PBEsol on HSE06 geometries gives the carbon-niobium pair (C_O–Nb_Hf) in monoclinic HfO2 (P21/c, No. 14) (charge +2, spin 1/2, on the O site with 3 Hf at a mean 2.08 Å, about C1 symmetry, nucleus: Nb with 6 O at 1.99 to 2.19 Å and 1 C at 2.02 Å, part of the defect, 2.02 Å from the atom with the most spin) (remark: transition-metal guests' couplings missed their lab check; the orbital term is left out, and may be large) an axial part (A∥ − A_iso)/2 of the niobium-93 hyperfine tensor of -15.8 MHz.